HSE run on near-interface Ga dangling bond (three N neighbours) with an extra H, Si3N4 on polar-face GaN, in the GaN, 0.6 Å away from interface 1 with Si3N4, gallium face (0001) (remark: one site in one model; a lower structure may be missing; the passivant doesn't stay bonded at the defect; the defect moves or rebonds away from this site; not checked against measurements) finished: Eb (positive = bound) vs. H_i at 4.9 Å depth in GaN, EF = E_CBM of GaN = 2.81 eV